Computed values

HSE06 hybrid DFT run on Ti3InN (R-3m), Ag substituting for Ti, 1 in 21 finished: computed energy gap between occupied and unoccupied states = 0.000 eV
HSE06 hybrid DFT run on MgH2OCl2 (Pnma), substitutional Se impurity at the Cl site (Se_Cl) (4-fold site), 12.5% Se finished: computed energy gap between occupied and unoccupied states = 0.000 eV
HSEsol run on ordered In1.5Al1.5N2P (P1) finished: computed energy gap between occupied and unoccupied states = 0.065 eV
r2SCAN meta-GGA run on orthorhombic GdScO3, substitutional Er impurity at the Gd site (Er_Gd), 12.5% Er finished: computed energy gap between occupied and unoccupied states = 3.173 eV
r2SCAN+rVV10 run on ordered MoS1.5Te0.5 (C2/m), neutral Mo vacancy (V_Mo) (next to 4 S and 2 Te), 24-atom cell finished: computed energy gap between occupied and unoccupied states = 0.146 eV
DFT-LDA run on KMg2Cd2As3 (R-3m), neutral As vacancy (V_As) (4-fold site), 32-atom cell finished: computed energy gap between occupied and unoccupied states = 0.000 eV
HSE06 hybrid DFT run on BaAgBiS3 (P2_1/m), neutral antisite Ba on the Bi sublattice (Ba_Bi), 24-atom cell finished: computed energy gap between occupied and unoccupied states = 0.000 eV
r2SCAN meta-GGA run on GeSi2 (P-4m2), neutral Si vacancy (site 2 of 5), 48-atom cell finished: computed energy gap between occupied and unoccupied states = 0.000 eV
B1WC run on K2Pb2O3 (I2_13), neutral K vacancy (V_K), 28-atom cell finished: computed energy gap between occupied and unoccupied states = 0.000 eV
r2SCAN meta-GGA run on ordered In0.375Ga0.625P0.25As0.75 (Cm), substitutional Se impurity at the As site (Se_As) (site 2 of 6), 1 in 18 finished: computed energy gap between occupied and unoccupied states = 0.000 eV
HSE06 hybrid DFT run on beta-GaSe (P63/mmc), Ge substituting for Se, 1 in 16 finished: computed energy gap between occupied and unoccupied states = 0.784 eV
DFT (PBEsol) run on PbSn2S3 (P-3m1), substitutional Sb impurity at the Pb site (Sb_Pb), 1 in 4 finished: computed energy gap between occupied and unoccupied states = 0.000 eV
DFT (PBEsol) run on NiCl2 (P6_3mc), substitutional Te impurity at the Cl site (Te_Cl) (site 2 of 2), 1 in 16 finished: computed energy gap between occupied and unoccupied states = 0.000 eV
SOGGA run on diamond-cubic Ge (Fd-3m) finished: computed energy gap between occupied and unoccupied states = 0.000 eV
DFT (PBEsol) run on UPt2Si2 (Fmmm), Lu substituting for U, 1 in 6 (remark: doubtful: the moment doesn't fit the electron count, so bands are partly filled on this k-mesh) finished: computed energy gap between occupied and unoccupied states = 0.000 eV
DFT (PBEsol) run on ordered In0.25Al0.75As0.25Sb0.75 (Pm) finished: computed energy gap between occupied and unoccupied states = 0.198 eV